Computed values

amorphous SiO2 surface with 1.4 free OH/nm², etch step (*O)3Si(OH) + HF(g) + H2O(g) → (*O)2SiF(OH) + *OH + H2O(g) (HF breaking the Si-O back bond, with H2O as the proton's relay), scission of the 1.66 Å bond at the Si with starting Si-O bonds of 1.62, 1.63, 1.65 and 1.66 Å, in-plane cell area 1.45 nm²; RPBE//r²SCAN+rVV10 (remark: r2SCAN+rVV10 missed its lab check on barriers; one patch of a glass that a learned potential made; one site of one small amorphous model; the surface is metastable, as it has a lower form); activation barrier (from the adsorbed state): 1.08 eV